Computed values

CsBa<sub>2</sub>SiO<sub>4</sub>F (I4/mcm); r2SCAN meta-GGA; net magnetization 0.0 μB/atom
GaTaMoO6 (P42nm); r2SCAN meta-GGA; net magnetization 0.0 μB/atom
montroydite (mercury(II) oxide); r2SCAN+U; net magnetization 0.0 μB/atom
NaHg<sub>4</sub> (I4/m); r2SCAN meta-GGA; net magnetization 0.0 μB/atom
NaTiS2 (P63/mmc); r2SCAN meta-GGA (remark: the magnetic order is undecided); net magnetization 0.0 μB/atom
Ba3BN3 (P212121); r2SCAN meta-GGA; net magnetization 0.0 μB/atom
RuRh<sub>3</sub>Be<sub>16</sub>Al<sub>4</sub> (P-43m); r2SCAN meta-GGA; net magnetization 0.0 μB/atom
Sc<sub>2</sub>Ti<sub>3</sub>Ni<sub>4</sub>ZnSn<sub>5</sub> (Imm2); r2SCAN meta-GGA; net magnetization 0.0 μB/atom
PbSn<sub>2</sub>Ge<sub>2</sub>Te<sub>3</sub>SeS (R3m); r2SCAN+rVV10; net magnetization 0.0 μB/atom
Sr<sub>2</sub>La<sub>3</sub>Nb<sub>3</sub>O<sub>14</sub> (P2<sub>1</sub>); r2SCAN meta-GGA; net magnetization 0.0 μB/atom
Mo2RuAl4B2 (I-4m2); r2SCAN meta-GGA; net magnetization 0.0 μB/atom
In2SiTe (I-42d); r2SCAN+rVV10; net magnetization 0.0 μB/atom
Ba<sub>4</sub>Bi<sub>3</sub>HgO<sub>12</sub> (R-3c); r2SCAN+rVV10; net magnetization 0.0 μB/atom
Bi<sub>3</sub>Rh<sub>3</sub>O<sub>11</sub> (P-3m1); r2SCAN meta-GGA; net magnetization 0.0 μB/atom
ordered BeTe<sub>0.5</sub>Se<sub>0.5</sub> (P-4m2); HSE06 hybrid DFT; net magnetization 0.0 μB/atom
TlLaO<sub>3</sub> (P6<sub>3</sub>cm); r2SCAN meta-GGA; net magnetization 0.0 μB/atom
SiCH3 (P-3); r2SCAN+rVV10; net magnetization 0.0 μB/atom
Na<sub>2</sub>CuAs (Cmcm); r2SCAN meta-GGA; net magnetization 0.0 μB/atom
La4Ni3O10 (I4/mmm); r2SCAN meta-GGA (remark: the magnetic order is undecided); net magnetization 0.1 μB/atom
ZrTa<sub>2</sub>S<sub>6</sub> (P-31m); r2SCAN+rVV10; net magnetization 0.0 μB/atom
Dy<sub>6</sub>TmS<sub>8</sub> (Fm-3m); r2SCAN meta-GGA (remark: 4f moments left out); net magnetization 0.0 μB/atom
Cs<sub>4</sub>Rb<sub>2</sub>O (I4/mmm); r2SCAN meta-GGA; net magnetization 0.0 μB/atom
Gd<sub>2</sub>BiO<sub>2</sub> (I4/mmm); r2SCAN meta-GGA; net magnetization 0.0 μB/atom
TiTa<sub>3</sub>S<sub>8</sub> (P-3m1); vdW-DF-cx; net magnetization 0.0 μB/atom
NbGaSi (Fdd2); r2SCAN+D4; net magnetization 0.0 μB/atom
AgO (P6222); r2SCAN meta-GGA; net magnetization 0.0 μB/atom
Sc<sub>2</sub>AsTe (P6<sub>3</sub>/mmc); DFT (PBEsol); net magnetization 0.0 μB/atom
Li<sub>2</sub>TiO<sub>3</sub> (lithium metatitanate) (Cmc2<sub>1</sub>); r2SCAN+U; net magnetization 0.0 μB/atom
Ag4Bi2O5 (Pmm2); r2SCAN meta-GGA; net magnetization 0.0 μB/atom
Sr<sub>3</sub>Mg<sub>2</sub>CdZn<sub>3</sub>Sb<sub>6</sub> (P3m1); r2SCAN meta-GGA; net magnetization 0.0 μB/atom
NaF3 (P-3); r2SCAN meta-GGA; net magnetization 0.0 μB/atom
ScHf<sub>7</sub>Os<sub>8</sub> (Pm-3m); r2SCAN meta-GGA; net magnetization 0.0 μB/atom